Calculated properties

Task: estimate the Stillinger-Weber (force field) result for ordered Cd0.4Zn0.6Se0.6Te0.4 in R3m (biaxially strained by +1% in the (11-20) plane, cell otherwise fixed).
Answer: energy relative to the unstrained cell 2.233 meV/atom and mean in-plane stress, positive in tension 1.301 GPa